Simulation summary

* reaction CH₂Cl(g) → CH₂(g) + Cl(g): B2GP-PLYP-D3(BJ)//ωB97X-D3(BJ) (remark: not checked against measurements) bond dissociation energy at 0 K 3.98 eV
* CHC/Mo(111): rev-vdW-DF2 net Bader charge on the adsorbate -1.57 e, work function change on adsorption (one adsorbate per 1.2 nm²) -0.02 eV, highest harmonic wavenumber of the adsorbate 2543 cm-1